First-principles data

| crystal | symmetry | case | method | Abbe coefficient |
|---|---|---|---|---|
| LiPbF3 | P63 | gap: HSE06, wavelength: 589, thickness: 500 | an independent-particle absorption spectrum (r2SCAN+rVV10, shifted to HSE06's gap) | 41.4 |
| niobium pentachloride (NbCl$_5$) | #2 | gap: HSE06, wavelength: 589, thickness: 500 | an independent-particle absorption spectrum (r2SCAN+rVV10, shifted to HSE06's gap) | 10.6 |